DFT results

monoclinic WMo3S5Se3 (space group Cm, no. 8), neutral Se on the S site (site 4 of 5), 24-atom cell, from the pure elements
functional: PBE+D3(BJ)
formation energy E_f: 0.57 eV